## O2Si (space group P42/mnm), (001) facet, rutile-type structure, 16.0 Å slab, relaxed in the 1×1 cell, cut between atomic planes 1.33 Å apart, with Si and O outermost on both sides, for the outermost O atom
r2SCAN results
remark: may depend on the slab's thickness
vertical shift from the bulk lattice site (positive towards the vacuum): 0.13 Å
displacement parallel to the surface from the ideal bulk site: 0.19 Å
Bader effective charge Q: -1.57 e
nearest O–Si separation: 1.656 Å